DFT results

a 4-atom Ag cluster on Mo(110), with half a layer of O in threefold hollows (2×1) (lowest form found, unreacted with the surface) was studied in PBEsol (remark: the same calculation in r2SCAN+rVV10 missed its lab check; a larger cell may hold a lower, longer shape; rests on an intact structure that is metastable against reacting with the surface), where its binding energy relative to separate adsorbed clusters of 2 and 2 atoms (positive if bound) equals -0.28 eV.